Calculated properties

With r2SCAN, we obtain for Cu2HgSiSe2S2 (Fmm2) a r2SCAN gap without the coupling of 0.54 eV.